cubic ordered PdGa0.5Al0.5 (Fm-3m), wavelength: 633, thickness: 10 | GGA-PBEsol | minimum plasma energy over polarizations: 7.89 eV | intermediate-to-maximum principal plasma frequency ratio: 1 | reflectivity at 633 nm: 57 % | quasi-static Q_LSPR (−ε_1/ε_2) at 633 nm: 0.98 | color coordinate L*: 67 | a*: 16
hexagonal Os2B3 (P6_3/mmc) | time-dependent r2SCAN | energy of the dominant peak in the electron energy-loss spectrum from time-dependent DFT: 28.8 eV